According to DFT-PBEsol, CdMg₂CaTeSe₃ in Immm, #71 (remark: doubtful: the cell and its end members may not have kept one structure) has a ΔE_mix vs. I4/mmm CaMg₂CdSe₄ and I4/mmm CaMg₂CdTe₄ of 34.17 meV atom⁻¹.